{"compound": "CsNaBiS2", "space_group": "Pc", "system": "neutral Bi vacancy", "method": "r2SCAN+rVV10", "change of the net moment by a vacancy [μB]": 1}
{"compound": "Ce2Y15Ta5Tc2O42", "space_group": "P1", "method": "DFT-HSE06", "calculated band gap [eV]": 0.0}
{"compound": "Ac₂MoO₆", "space_group": "I4₁/acd, tetragonal", "method": "DFT-r2SCAN", "magnetic moment [μB per atom]": 0.0}
{"compound": "(CO₂)(TeF₆)₂", "space_group": "C2/m, monoclinic", "method": "DFT-r2SCAN", "electronic permittivity by r2SCAN": 1.99}
{"compound": "Mn2TiO5", "space_group": "Cmc21", "method": "DFT-HSE06", "volume [Å³ per atom]": 11}
{"compound": "Sc4CuAl7", "space_group": "R-3m", "method": "DFT-r2SCAN", "mean energy of a set of vacancies [eV]": 1.55}
{"compound": "(303̄1) Hf₃Sn surface", "space_group": "P6₃/mmc, hexagonal", "method": "DFT-PBEsol", "surface energy [J/m²]": 1.7}
{"compound": "pyrochlore Lu₂Sn₂O₇", "method": "DFT-r2SCAN", "density [g/cm³]": 8.50, "energy above competing phases [meV/atom]": -18, "cohesive energy [eV/atom]": 5.98}
{"compound": "KBaSrYTi₄O₁₂", "space_group": "Imm2, orthorhombic", "method": "DFT-HSE06", "formation energy [eV per atom]": -3.2}
{"compound": "Zr₅Te₄", "space_group": "I4/m, tetragonal", "method": "r2SCAN+rVV10", "bulk modulus [GPa]": 76}
{"compound": "(0001) TiSnS₂ surface", "space_group": "P3̄m1, trigonal", "method": "r2SCAN+rVV10", "work function [eV]": 5.7}
{"compound": "(100) BiGe₅Se₆ surface", "space_group": "P2₁/m, monoclinic", "method": "rev-vdW-DF2", "work function [eV]": 4.2}
{"compound": "LuAg3Sb2S6", "space_group": "R3", "method": "r2SCAN+rVV10", "magnetic moment [μB per atom]": 0.0}
{"compound": "KCu₃WS₄", "space_group": "P2₁, monoclinic", "method": "r2SCANh", "formation energy [eV per atom]": -0.7}
{"compound": "(110) IrGeAs surface", "space_group": "Pmn2₁, orthorhombic", "system": "slab: large", "method": "DFT-r2SCAN", "adsorption energy of H2O by r2SCAN [eV]": -0.46, "adsorption energy of NH3 by r2SCAN [eV]": -0.88, "adsorption energy of H2O less that of NH3 by r2SCAN [eV]": 0.42}
{"compound": "Rh₆InAl₄Sn", "space_group": "Amm2, orthorhombic", "method": "DFT-r2SCAN", "bulk modulus [GPa]": 186}